crystal & case & theory & remark & result \\
\hline
amorphous In-Ga-Zn-O (In:Ga:Zn = 2:1:3) & O atom (bonded to 1 In, 1 Ga and 2 Zn; 2.81 Å from the defect) at an O vacancy (charge +2; the missing O was bonded to 2 In and 1 Zn; nearest metals In at 2.3 Å, In at 2.5 Å, Zn at 2.8 Å, Ga at 2.9 Å and Ga at 3.0 Å) & LAK on r²SCAN geometries & such values missed their lab check; a learned potential made the glass & ¹⁷O quadrupolar coupling constant C_Q -2.60 MHz \\
amorphous In-Ga-Zn-O (In:Ga:Zn = 2:3:1) & O atom (bonded to 3 Ga; to 2 Ga and 1 Zn without the defect; 3.19 Å from the defect) at an O vacancy holding two H (charge +2; as one H on metal and a hydroxyl; the missing O was bonded to 1 In and 2 Ga; nearest metals Ga at 1.9 Å, In at 1.9 Å, Ga at 3.1 Å, Ga at 3.2 Å and Ga at 3.6 Å) & LAK on r²SCAN geometries & such values missed their lab check; a learned potential made the glass; includes a lasting rearrangement of the glass; the sign means little, as η is near 1 & ¹⁷O quadrupolar coupling constant C_Q 3.65 MHz \\
amorphous In-Ga-Zn-O (In:Ga:Zn = 3:1:1) & O atom (bonded to 2 In and 1 Ga at 1.84 to 2.19 Å), pristine structure from quench run 8 & LAK on r²SCAN geometries & such values missed their lab check; a learned potential made the glass & ¹⁷O quadrupolar coupling constant C_Q 4.28 MHz \\
In-Ga-O in the amorphous phase (In:Ga at. ratio 1:5) & O atom (bonded to 1 In and 2 Ga at 1.87 to 2.16 Å) (the higher in coupling of 2 such), pristine structure from quench run 7 & r²SCAN with semicore states & such values missed their lab check; a learned potential made the glass & ¹⁷O quadrupolar coupling constant C_Q 4.93 MHz \\
Ga-Zn-O in the amorphous phase (Ga:Zn at. ratio 5:1) & O atom (bonded to 3 Ga; 3.84 Å from the defect) at an O vacancy (charge 0; the missing O was bonded to 1 Ga and 2 Zn; nearest metals Ga at 1.5 Å, Zn at 1.6 Å, Zn at 2.5 Å, Ga at 3.2 Å and Ga at 3.5 Å) & LAK on r²SCAN geometries & such values missed their lab check; a learned potential made the glass & ¹⁷O quadrupolar coupling constant C_Q 3.74 MHz \\
amorphous-phase Ga$_2$O$_3$ & O atom (bonded to 3 Ga; 2.80 Å from the defect) at interstitial H (charge -1; as a hydroxyl; nearest metals Ga at 2.4 Å, Ga at 2.4 Å, Ga at 2.5 Å, Ga at 3.0 Å and Ga at 3.2 Å) & r2SCAN & such values missed their lab check; a learned potential made the glass; metals trap two of the electrons & ¹⁷O quadrupolar coupling constant C_Q 5.57 MHz; EFG tensor asymmetry 0.15 \\
In-Zn-O in the amorphous phase (In:Zn at. ratio 2:1) & O atom (bonded to 2 In and 1 Zn at 1.86 to 2.09 Å), pristine structure from quench run 7 & LAK on r²SCAN geometries & such values missed their lab check; a learned potential made the glass & ¹⁷O quadrupolar coupling constant C_Q 4.38 MHz \\
amorphous In-Ga-Zn-O (In:Ga:Zn = 3:2:1) & O atom (bonded to 4 In at 2.11 to 2.40 Å), pristine structure from quench run 7 & LAK on r²SCAN geometries & such values missed their lab check; a learned potential made the glass & ¹⁷O quadrupolar coupling constant C_Q -2.60 MHz \\
Ga-Zn-O in the amorphous phase (Ga:Zn at. ratio 1:1) & O atom (bonded to 1 Ga and 2 Zn at 1.83 to 1.98 Å), pristine structure from quench run 4 & r²SCAN with semicore states & such values missed their lab check; a learned potential made the glass & ¹⁷O quadrupolar coupling constant C_Q 4.84 MHz \\
amorphous In-Ga-Zn oxide (In:Ga:Zn = 1:2:1) & O atom (bonded to 2 Ga; 3.14 Å from the defect) at an O vacancy (charge 0; the missing O was bonded to 1 In and 2 Zn; nearest metals Zn at 1.6 Å, In at 1.6 Å, Zn at 1.9 Å, Ga at 3.4 Å and Ga at 3.6 Å) & HSE06 on r²SCAN geometries & such values missed their lab check; a learned potential made the glass & ¹⁷O quadrupolar coupling constant C_Q 4.28 MHz \\
In-Ga-O in the amorphous phase (In:Ga at. ratio 1:1) & O atom (bonded to 2 In and 1 Ga; 3.65 Å from the defect) at interstitial H (charge -1; as a hydroxyl; nearest metals Ga at 2.3 Å, In at 2.6 Å, In at 2.7 Å, Ga at 2.7 Å and Ga at 2.7 Å) & HSE06 on r²SCAN geometries & such values missed their lab check; a learned potential made the glass; metals trap two of the electrons, and in HSE06 such forms are almost never as stable as charge +1; includes a lasting rearrangement of the glass & ¹⁷O quadrupolar coupling constant C_Q 3.76 MHz \\
amorphous In-Ga-Zn-O (In:Ga:Zn = 5:1:6) & O atom (bonded to 4 In; 3.85 Å from the defect) at an O vacancy holding one H (charge -1; as H on metal; the missing O was bonded to 2 In and 2 Zn; nearest metals Zn at 1.8 Å, In at 1.9 Å, In at 1.9 Å, Zn at 2.5 Å and Zn at 3.1 Å) & LAK on r²SCAN geometries & such values missed their lab check; a learned potential made the glass; the structure isn't a minimum in HSE06; metals trap two of the electrons, and in HSE06 such forms are almost never as stable as charge +1 & ¹⁷O quadrupolar coupling constant C_Q -1.66 MHz \\
low-density a-InGaZnO$_4$ (ρ = 5.53 g/cm³) & O atom (bonded to 1 Ga and 3 Zn; 3.85 Å from the defect) at two interstitial H from a split H2 (charge 0; as one H on metal and a hydroxyl; the metals nearest to either H are Zn at 1.7 Å, Zn at 1.7 Å, Zn at 2.3 Å, Ga at 2.4 Å and Ga at 2.6 Å) & HSE06 on r²SCAN geometries & such values missed their lab check; a learned potential made the glass & ¹⁷O quadrupolar coupling constant C_Q 2.20 MHz \\
amorphous In-Ga-Zn oxide (In:Ga:Zn = 1:4:1) & O atom (bonded to 1 In and 2 Ga; to 2 In and 2 Ga without the defect; 2.61 Å from the defect) at an O vacancy (charge 0; the missing O was bonded to 3 Ga; nearest metals Ga at 2.2 Å, Ga at 2.3 Å, Ga at 2.3 Å, Zn at 2.8 Å and Ga at 3.1 Å) & LAK on r²SCAN geometries & such values missed their lab check; a learned potential made the glass; includes a lasting rearrangement of the glass & ¹⁷O quadrupolar coupling constant C_Q 3.37 MHz \\
amorphous In-Ga-Zn oxide (In:Ga:Zn = 1:3:2) & O atom (bonded to 1 In and 2 Ga; 3.86 Å from the defect) at interstitial H (charge -1; as a hydroxyl; nearest metals Zn at 2.4 Å, Zn at 2.4 Å, Zn at 2.4 Å, Ga at 2.6 Å and In at 2.7 Å) & LAK on r²SCAN geometries & such values missed their lab check; a learned potential made the glass; metals trap two of the electrons, and in HSE06 such forms are almost never as stable as charge +1; includes a lasting rearrangement of the glass & ¹⁷O quadrupolar coupling constant C_Q 4.79 MHz \\
In-Zn-O in the amorphous phase (In:Zn at. ratio 5:1) & O atom (bonded to 3 In at 2.09 to 2.10 Å), pristine structure from quench run 3 & r²SCAN with semicore states & such values missed their lab check; a learned potential made the glass & ¹⁷O quadrupolar coupling constant C_Q 5.07 MHz \\